Computed values

crystal & system & method & remark & result \\
\hline
low-density amorphous InGaZnO4 (4.75 g/cm³) & O atom (bonded to 2 In, 1 Ga and 1 Zn at 1.92 to 2.25 Å), defect-free, quenched sample 4 & DFT-r2SCAN & such values missed their lab check; a learned potential made the glass & ¹⁷O C_Q 2.47 MHz; electric field gradient asymmetry parameter 0.17 \\
SiO2(101) (α-cristobalite) with a surface hydroxyl density of 4.9 nm⁻² in the form of single silanols & etch step (*O)2(*S)SiF + H(g) → (*O)(*S)SiF• + *OH (H• breaking the Si-O back bond, from the O side; S in place of one of the site's O neighbours), 1.63 nm² cell & ωB97M-V//r²SCAN+rVV10 with a CCSD(T) cluster correction & not checked against measurements & E_ads before reaction (negative = bound) -0.01 eV; reaction energy referenced to the separated reactants 0.96 eV \\